formula	case	functional	remark	integrated IR absorption intensity per cell, polarised along the surface normal [km/mol]
(101) surface of α-cristobalite SiO2 with 4.9 Q³ silanols/nm²	band of the bend of OH bonded to Si (mixed with the Si-O stretch of OH bonded to Si; motion of the slab's own bonds; the lower in wavenumber of 2 such; one mode per cell) at the reacting site before the step O-SiMe3* + AlMe3 → O-AlMe2* + SiMe4 (earlier: SiMe3(NMe2) binds at O-H and loses NMe2 as HNMe2), 1.6 nm² supercell	DFT-PBEsol	not checked against measurements	6.7